- Ni3O6Tl (C2/m), (010)-oriented surface, 16.9 Å thin film: DFT-r2SCAN mean nearest-neighbour (NN) spacing 1.937 Å, film thickness (nucleus to nucleus) 15.36 Å, separation of the closest pair of atoms 1.775 Å
- Mn2S4Ti (Cm), (010)-oriented surface, 4.8 Å thin film: DFT-PBEsol mean nearest-neighbour (NN) spacing 2.191 Å, film thickness (nucleus to nucleus) 5.661 Å, separation of the closest pair of atoms 2.145 Å
- MnNi9Pt2, (0001)-oriented film, slab thickness ca. 12 Å, Miller indices {111} in the underlying cubic lattice, Fe substitution at the outermost Ni positions: DFT-PBEsol mean nearest-neighbour (NN) spacing 2.500 Å, geometric thickness (center to center of the outermost atoms) 10.41 Å, nearest-neighbor distance between a substituted site and the rest of the film 2.527 Å
- NbTa4W (P4/mmm), (110)-oriented surface, 4.6 Å thin film: DFT-r2SCAN mean nearest-neighbour (NN) spacing 2.664 Å, film thickness (nucleus to nucleus) 2.344 Å, separation of the closest pair of atoms 2.620 Å
- Cd2O6WZn (P21/c), (010)-oriented surface, 11.0 Å thin film: DFT-HSE06 mean nearest-neighbour (NN) spacing 1.934 Å, film thickness (nucleus to nucleus) 11.37 Å, separation of the closest pair of atoms 1.723 Å
- CuSn2 (Fm-3m), (111)-oriented surface, 11.1 Å thin film: DFT-r2SCAN mean nearest-neighbour (NN) spacing 2.746 Å, film thickness (nucleus to nucleus) 9.263 Å, separation of the closest pair of atoms 2.711 Å
- RuV2 (Cmcm), (001)-oriented surface, 10.5 Å thin film: DFT-r2SCAN mean nearest-neighbour (NN) spacing 2.526 Å, film thickness (nucleus to nucleus) 8.441 Å, separation of the closest pair of atoms 2.444 Å
- CoSn, (10-10)-oriented film, ~10 Å thick, outermost Sn replaced by Pb: DFT-PBEsol mean nearest-neighbour (NN) spacing 2.496 Å, geometric thickness (center to center of the outermost atoms) 8.736 Å, nearest-neighbor distance between a substituted site and the rest of the film 2.566 Å
- PdS6Ti2 (P-1), 2D sheet, thickness of 2 layers: HSE06+D3 mean nearest-neighbour (NN) spacing 2.280 Å, geometric thickness (center to center of the outermost atoms) 9.164 Å, mean layer spacing 5.712 Å
- indium(III) sulfide (In2S3) (Fddd), (010)-oriented surface, 5.4 Å thin film: DFT-r2SCAN mean nearest-neighbour (NN) spacing 2.440 Å, film thickness (nucleus to nucleus) 4.643 Å, separation of the closest pair of atoms 2.397 Å
- cobalt (Co) (R-3m), (0001)-oriented surface, 6.7 Å thin film: DFT-r2SCAN mean nearest-neighbour (NN) spacing 2.303 Å, film thickness (nucleus to nucleus) 5.553 Å, separation of the closest pair of atoms 2.251 Å
- Ni4P2Ti (P42/mnm), (001)-oriented surface, 8.8 Å thin film: DFT-r2SCAN mean nearest-neighbour (NN) spacing 2.248 Å, film thickness (nucleus to nucleus) 7.183 Å, separation of the closest pair of atoms 2.177 Å